First-principles data

Sn3AsTe2, thin (110)-oriented layer, about 12 Å thick, orientation given in the ordered crystal's axes, with titanium in place of the outermost tin
functional: HSE06
net moment: 0.24 μB per atom